Computed values

r²SCAN+rVV10 gives CdAg2SiSe3S in Cm, No. 8 a rate of change of the band gap with pressure of 56.4 meV/GPa, a calculated change in band gap per unit volumetric strain of -3.08 eV and a bulk modulus of 54.6 GPa.
r²SCAN + spin-orbit coupling predicts that Cs2NaLaCl6 in C2/m has a SOC-corrected r2SCAN band gap of 5.31 eV.
r²SCAN+U shifted to the HSE06 gap predicts that Ta2MnRa3O9 in P-3m1, No. 164 has a static refractive index n(0) of 2.08, an optical permittivity ε_opt of 4.31, a refractive index at a wavelength of 589 nm of 2.12, a long-wavelength refractive-index anisotropy of 0.017, a 589 nm birefringence of 0.018 and an Abbe number of 35.
r2SCAN meta-GGA predicts that Ta4C3 in C2/m, No. 12 has a 450 nm reflectance of 47 %, a 550 nm reflectance of 52 %, a 633 nm reflectance of 55 % and a 650 nm reflectance of 54 %.
r2SCAN meta-GGA predicts that SrZnGaGe2 in I-4m2 has a CIELAB lightness of 83, an a* coordinate in CIELAB color space of -1, a b* (CIELAB color) of 0.00 and a C*ab of 1.
r2SCAN meta-GGA predicts that PtIr2 in P-3m1, No. 164 has a stiffness coefficient c11 of 578 GPa, a stiffness coefficient c12 of 235 GPa, a stiffness coefficient c13 of 205 GPa, a stiffness coefficient c33 of 583 GPa, a stiffness coefficient c44 of 149 GPa and a stiffness coefficient c14 of -30.0 GPa.
r2SCAN meta-GGA predicts that Al3Pt2Y in C2/m, No. 12 has an average volume per atom of 18.0 Å³ per atom.
r2SCAN meta-GGA predicts that NaThO5As in C2/c, No. 15 has a magnitude of e²qQ/h at the Th site of 3137 MHz, a frequency of the uppermost Th NQR line of 928 MHz, an EFG Vzz (As) of -1.56 ×10²¹ V/m², an arsenic electric field gradient (EFG) asymmetry parameter of 0.66, a magnitude of e²qQ/h at the As site of 11.7 MHz and a frequency of the uppermost As NQR line of 6.28 MHz.
r²SCAN+rVV10 gives Ba3InBi3 in P63/m a number of electrons in occupied 5p states per Ba atom of 6.0, a Ba 5p-band center vs. VBM (occupied states) of -13.61 eV, a number of electrons in occupied 5s states per In atom of 1.2, an In 5s-band center vs. VBM (occupied states) of -5.28 eV, a number of electrons in occupied 5p states per In atom of 2.0 and a number of electrons in occupied 6s states per Bi atom of 1.8.
r2SCAN meta-GGA predicts that PdNiTa in Cmcm, No. 63 has an average volume per atom of 14.1 Å³ per atom.
r2SCAN meta-GGA gives IrNiHf in Cmcm, No. 63 a magnitude of e²qQ/h at the Ni site of 5.15 MHz and a frequency of the uppermost Ni NQR line of 2.85 MHz.
r²SCAN+rVV10 gives Pb3SrI2Br6 in C2/m, No. 12 an average volume per atom of 38.6 Å³ per atom.
r²SCAN shifted to the HSE06 gap gives ULa2Ba3N6 in C2/m, No. 12 a static refractive index n(0) of 2.72, an optical permittivity ε_opt of 7.41, a refractive index at a wavelength of 589 nm of 2.98, a long-wavelength refractive-index anisotropy of 0.029, a 589 nm birefringence of 0.101 and an absorption threshold for vertical transitions at α = 1 μm⁻¹ of 1.57 eV.
r2SCAN meta-GGA gives Ag2Sr8Si in Cm, No. 8 a ρ of 3.40 g/cm3.
r²SCAN+rVV10 predicts that SiSeS in Ima2, No. 46 has a shear modulus of 7.5 GPa, a Young's modulus (Y) of 19.3 GPa, a Poisson ratio of 0.30, a ρ of 2.93 g/cm3, a bulk modulus of 11.8 GPa and a Ranganathan–Ostoja-Starzewski anisotropy index of 17. Experimentally, SiSeS (phase not stated) has a density of 2.63 g/cm³ (orthorhombic, shock-synthesised).
r2SCAN meta-GGA predicts that Ir4RuTi5 in P4/mmm, No. 123 has a Ti–Ir nearest-neighbor distance of 2.68 angstrom and a Ti–Ru nearest-neighbor distance of 2.68 angstrom.
r2SCAN meta-GGA gives Sc6Ir5Cu in Cmmm an unscreened Drude ħω_p of 3.75 eV, a smallest principal value of unscreened ħω_p of 3.24 eV, a lowest plasmon excitation energy of 12.89 eV, a plasmonic quality factor −ε1/ε2 at 633 nm of 0.53, a solar absorptance of an opaque sample of 39 % and a T_vis of a 10 nm film of 40 %.
r2SCAN meta-GGA predicts that NiMgCa in P-62m, No. 189 has an average volume per atom of 20.9 Å³ per atom.
r2SCAN meta-GGA predicts that Ga5Mn2V in I4/mmm, No. 139 has a volume-normalised absorption cross-section of a small spherical particle in water over 400–700 nm of 12 μm²/μm³ and a volume-normalised absorption cross-section of a small spherical particle in water over 700–1350 nm of 4.1 μm²/μm³.
r2SCAN meta-GGA gives Pd8Cr2Mg in C2/m, No. 12 a formation energy of -0.26 eV per atom.
r2SCAN meta-GGA gives GaNiY in P63/mmc, No. 194 a calculated band gap of 0.00 eV.
r²SCAN+rVV10 gives Sc5NaTe8 in C2/m, No. 12 an EFG Vzz (Na) of -0.36 ×10²¹ V/m², a sodium electric field gradient (EFG) asymmetry parameter of 0.48, a magnitude of e²qQ/h at the Na site of 0.906 MHz and a frequency of the uppermost Na NQR line of 0.470 MHz.
r²SCAN+rVV10 gives LuLiRb2Br6 in Fm-3m, No. 225 an energy spacing of the two uppermost valence bands of 0.00 eV.
r2SCAN meta-GGA gives In4Mg9 in I4/m, No. 87 an unscreened plasma frequency of 6.55 eV, a root mean square (RMS) electron velocity on the Fermi surface of 10.1 ×10⁵ m/s, a product of electrical resistivity ρ and carrier mean free path λ of 12.1 ×10⁻¹⁶ Ω m², a lowest plasma frequency ωp of 6.35 eV, a maximum plasma frequency of 6.91 eV and a ρλ product along the best axis of 10.9 ×10⁻¹⁶ Ω m².
r²SCAN shifted to the HSE06 gap predicts that GaSrTlF6 in P312, No. 149 has an absorption threshold for vertical transitions at α = 1 μm⁻¹ of 6.36 eV, a calculated offset of the absorption onset above the band gap of 0.17 eV, an absorption threshold for vertical transitions at α = 10 μm⁻¹ of 6.47 eV, a direct absorption coefficient at 589 nm of 0.00 per μm and a theoretical maximum power conversion efficiency of a 0.5 μm thick solar cell from direct absorption of 0.0 %.
r2SCAN meta-GGA predicts that Mn4CrV5 in P4/mmm, No. 123 has a total magnetic moment per atom of 0.12 μB per atom.
r2SCAN meta-GGA gives LaYCo8B2 in P6/mmm a number of electrons in occupied 5d states per La atom of 2.6, a DOS-weighted average of E − EF over occupied La 5d states of -2.84 eV, a number of electrons in occupied 4f states per La atom of 0.2, a DOS-weighted average of E − EF over occupied La 4f states of -1.92 eV, a number of electrons in occupied 4d states per Y atom of 2.2 and a DOS-weighted average of E − EF over occupied Y 4d states of -3.10 eV.
r2SCAN meta-GGA gives Ti4PS5 in C2/m, No. 12 a formation energy of -1.47 eV per atom.
r2SCAN meta-GGA gives Zn3Au2CuSc3 in P-62m, No. 189 a CIELAB lightness of 81, an a* coordinate in CIELAB color space of -1, a b* (CIELAB color) of 7 and a C*ab of 7.
r2SCAN meta-GGA predicts that diboron trioxide in P212121, No. 19 has an energy above the ground-state hull of 65 meV per atom, a crystal binding energy relative to isolated atoms of 6.66 eV per atom and a ρ of 3.23 g/cm3. As measured, B2O3 (amorphous) has a density of 1.84 g/cm³ (commercial glass, from specific gravity). As measured, B2O3 (phase not stated) has a cohesive energy of 6.18 eV per atom.
r2SCAN meta-GGA predicts that Zn3Au3Y in R-3, No. 148 has a ⟨ε2^inter⟩ (800–2500 nm) of 44.
r2SCAN meta-GGA predicts that CeSrS3 in Pnma, No. 62 has a formation energy of -2.21 eV per atom.